tetragonal CsKTe (P4/nmm) / DFT-LDA / calculated E_gap: 1.70 eV
cubic Sr2ZrPdO6 (Fm-3m) / HSE06 hybrid DFT (remark: doubtful) / hole conductivity effective mass (directional harmonic mean): 2.205 m_e
Ti4Pt4SnSi3 (I-42m) / HSE06 hybrid DFT / calculated E_g^dir: 1.610 eV
orthorhombic LuY2N3 (Imm2) / DFT (PBEsol) / average volume per atom: 17.3 Å3/atom
rhombohedral In6GaSb7 (R3m) / DFT-LDA / calculated E_gap: 0.00 eV
NbNi (P21/m) / DFT (PBEsol) / calculated E_gap: 0.00 eV
orthorhombic BaMg3O4 (Cmmm) / DFT (PBEsol) / average electron effective mass: 0.28 m_e
trigonal W2Mo4C5Si (P3m1) / DFT (PBEsol) / room-temperature resistivity: 24.1 uOhm cm
TiNbSi2As2 (P4mm) / HSE06 hybrid DFT / minimum optical phonon frequency ω_min at the Γ point (imaginary modes negative): 118.8 cm^-1
trigonal HgCd3Se3Te (P3m1) / r²SCAN+rVV10 / formation energy from the elements: -0.55 eV/atom
orthorhombic VRu2 (Immm), +1.6% biaxial (100) strain at constant perpendicular cell length / r2SCAN meta-GGA / mean density of states in a window of roughly ±0.2 eV centred on E_F: 1.329 states/eV per atom / average v_F: 3.297 10⁵ m/s / energy relative to the unstrained structure: 13.28 meV atom⁻¹ / average in-plane stress (tensile positive): 9.534 GPa
CdAl4As4Te (R3m), on the lattice of CdAl4P4Te / HSE06 hybrid DFT / calculated E_gap: 1.08 eV